Calculated properties

According to rev-vdW-DF2//r²SCAN+rVV10, the reaction O-H* + Sn(tBu)(NMe2)3 → O-Sn(tBu)(NMe2)2* + HNMe2 (first ligand exchange) on hydroxylated In2O3 (bixbyite) (111), 3.4 bridging OH/nm^2 (1.78 nm² surface cell) (remark: not checked against measurements) has a binding energy before reaction (negative if bound) of -1.28 eV, an energy of the separated products relative to the separated reactants of -0.86 eV, a reaction energy at the most stable site found, from separated reactants to separated products of -1.63 eV, a reaction energy to the adsorbed product state, referenced to the separated reactants, before desorption of -1.54 eV and a desorption energy of the gaseous product of 0.68 eV. According to harmonic transition-state theory on RPBE//rev-vdW-DF2, the reaction OH* → H* + O* on Si/Ti-terminated C54-TiSi2(131) (axes a < b < c) (remark: the surface itself rearranges) has a log10 of the forward rate constant in s⁻¹ at 200 °C of 1.8, a log10 of the forward rate constant in s⁻¹ at 300 °C of 3.5, a log10 of the forward rate constant in s⁻¹ at 400 °C of 4.7 and a log10 of the reverse rate coefficient in s⁻¹ per surface site at 300 °C, for unit coverages of the reacting species of 0.7. At the HSE06 hybrid DFT level, a complex of a substitutional Zr impurity at the Al site and a substitutional C impurity at the N site in 2H-AlN (charge +1, spin 1/2, about C3v symmetry, nucleus: Zr with 3 N at 2.04 Å and 1 C at 2.10 Å, part of the defect, 2.1 Å from the atom with the most spin) (remark: the isotropic part is numerically unsure by about 3 MHz; the isotropic part lacks core polarization) shows a ⁹¹Zr hyperfine interaction tensor eigenvalue closest to zero of -296 MHz, an intermediate-magnitude principal value of the ⁹¹Zr hyperfine tensor of -296 MHz and a ⁹¹Zr hyperfine interaction tensor eigenvalue of greatest magnitude of -365 MHz. According to PBEsol ΔSCF on HSE06 geometries, a C atom (bonded to 1 O at 1.43 Å and 3 Si at 1.91 to 1.95 Å; 3.1 Å from the defect's centre; 0.8 Å into the 4H-SiC from the interface at the C face (000-1) of 4H-SiC) at interstitial H (charge +1; 0.1 Å into the amorphous SiO2 from the interface at the C face (000-1) of 4H-SiC) in a stack of nitrided SiO2 on the 4H-SiC{0001} faces (remark: atoms' shifts narrowly missed their lab check; one small model of the interface) has a C 1s binding energy minus its average over interior sites of the 4H-SiC without the defect of 2.74 eV, an initial-state part of ΔE_B(C 1s) w.r.t. the mean E_B of interior sites in 4H-SiC with the defect absent of 2.53 eV and a core-hole relaxation contribution to the C 1s chemical shift vs. the defect-free 4H-SiC interior average of 0.21 eV. At the PBEsol on HSE06 geometries level, a complex of a substitutional O impurity at the C site and a substitutional Ga impurity at the Si site in 4H-SiC (P6_3mc) (4H polytype, charge 0, spin 1/2, on the hexagonal site of Si and the quasi-cubic site of C, about C1 symmetry, nucleus: Si with 4 C at 1.88 to 1.89 Å, 2.9 Å from the atom with the most spin) (remark: the isotropic part lacks core polarization) shows a ²⁹Si isotropic hyperfine coupling constant of -28.3 MHz and an axial component b of the ²⁹Si hyperfine tensor (A∥ = a + 2b) of -0.85 MHz. At the GGA-PBEsol level, the band of the C-C stretch of CH3 bonded to C (mixed with the rock of CH3 bonded to C; the 2nd highest in wavenumber of 4 such; one mode per cell) at the reacting site before the step O-SiH2(NHtBu)* + H2O → O-SiH2(OH)* + tBuNH2 (earlier: SiH2(NHtBu)2 binds at O-H and loses NHtBu as tBuNH2) on amorphous InGaZnO4 with 6.9 OH per nm² (1.2 nm² cell) (remark: one small patch, and a learned potential made the glass) shows a mean length of the bonds involved in the stretch of 1.529 Å. According to r²SCAN+rVV10, the reaction WCl5 → WCl4* + Cl* (dissociative adsorption) on clean Ag(111) (1.15 nm² surface cell) has a d(W–Cl) at the TS (bond cleaved) of 3.42 Å and a lower bound on the imaginary vibrational wavenumber of the transition state of 77 cm-1. At the r²SCAN ΔSCF on r²SCAN+rVV10 geometries level, a C atom (in C5HF6O2; bonded to H and 2 C) of reacted hexafluoroacetylacetone (enol) (split into C5HF6O2 (on Y) and H (on O)) on hydroxylated (111)-oriented slab of bixbyite Y2O3 with 3.1 bridged OH groups per nm² (0.52 nm⁻² coverage) (remark: not checked against measurements; other products may be lower; less sure, as electrons probably drifted into a level that the hole pulls down) shows a C 1s core-level shift relative to C bonded to H and 2 C in gas-phase Hhfac of -2.47 eV and a final-state (screening) part of the C 1s shift (relative to C bonded to H and 2 C in gaseous Hhfac) of -1.20 eV.